Calculated properties

Hf3C2N in P-3m1, trigonal, Si interstitial by r²SCAN -> Δμ_tot of the cell upon incorporation of a single Si atom 0.00 Bohr magnetons
WCo7 in P-6m2, hexagonal, Si interstitial by r²SCAN -> Δμ_tot of the cell upon incorporation of a single Si atom 9.44 Bohr magnetons